Calculated properties

Compound, Case, Method, Nucleus-to-nucleus film thickness excluding hydrogen atoms [Å], Smallest separation between two non-hydrogen atoms [Å]
diamond cubic Si, "(111)-oriented surface, 6.3 Å slab, dangling bonds saturated with H", PBEsol, 3.868, 2.347